* ordered GaAs0.5Sb0.5 [R3m]: DFT-LDA (remark: doubtful) DOS within ~0.2 eV of E_F 0.027 states/eV per atom
* Nb1 Si8 V2 W1 [Pmmm], at a pressure of 8 GPa: GGA-PBE cell volume per atom 13.0 Å³ per atom
* Fe1 O6 Os1 Sr2 [Fm-3m], (111) plane strained biaxially by -1.5%: GGA-PBE cell volume per atom 12.3 Å³ per atom
* Al6 As7 Ga1 [I-4m2]: GGA-PBEsol hole effective mass (harmonic mean over directions) 0.213 m0
* Cr2S3 [R-3]: DFT-LDA ΔH_f -0.79 eV per atom; vs measured: Cr2S3 (phase not stated): formation enthalpy = -432.3 kJ/mol (298.15 K)
* La2 Na2 O10 Zr3 [I4/mmm]: r²SCAN cell volume per atom 14.6 Å³ per atom
* Bi1 Ge1 Sb1 Se4, 2D form: GGA-PBEsol (remark: doubtful) IP 5.65 eV
* ordered CdSe0.5Te0.5 [R3m], (0001) plane strained biaxially by -1%: GGA-PBE lowest zone-centre optic mode frequency (negative when imaginary) 31.02 cm^-1
* I1 Tl1, 2D form, isotropic in-plane strain of +3%: PBE0@PBE IP 6.30 eV
* Co3Fe [Pm-3m]: PW91 (remark: without LO-TO splitting) highest phonon wavenumber at q = 0 (without LO–TO splitting) 304 cm^-1
* Co3 Cu2 [P-3m1]: MEAM (force field) cell volume per atom 11.4 Å³ per atom
* ordered GeS0.5Se1.5 [C2]: PET-OMat-S (machine-learned potential) ΔH_f -0.27 eV per atom
* Fe1 Mn1 [P4/mmm], -4.5% (100) biaxial strain, out-of-plane dimension fixed: PET-OMat-S (machine-learned potential) lowest zone-centre optic mode frequency (negative when imaginary) 210.8 cm^-1
* Al1 Gd1 Ho2 O6 [Cmc21]: PBE+U ΔH_f -3.85 eV per atom
* Cu2 F2 O1 [C2/m], constrained to the Sn2OF2 lattice: DFT-LDA maximum local spin moment 0.000 μB
* 3R-MoSe2 [R3m]: GFN1-xTB (tight binding) (remark: doubtful: it relaxed to a cell whose proportions differ from the given one's by over 8%) hole effective mass (harmonic mean over directions) 1.268 m0; vs measured: MoSe2 (phase not stated): hole mass = 0.75 m_e (monolayer, spin-resolved, heavier of two spin-split valence bands)